Computed values

Ca6Mg2O [Fm-3m] by r²SCAN -> resistivity at 300 K of a square wire 8 nm wide in r2SCAN, with any correction for spin-orbit coupling 48.0 μΩ cm, Drude lifetime of the electrons at 300 K in r2SCAN, with any correction for spin-orbit coupling 15.3 fs, phonon-limited resistivity at 77 K by Ziman's formula 5.90 μΩ cm, plasma energy in r2SCAN, with any correction for spin-orbit coupling 3.03 eV, rise of the phonon-limited resistivity with temperature at 300 K in r2SCAN, with any correction for spin-orbit coupling 0.357 % per K, ratio of the highest to the lowest resistivity by direction in r2SCAN, with any correction for spin-orbit coupling 1.00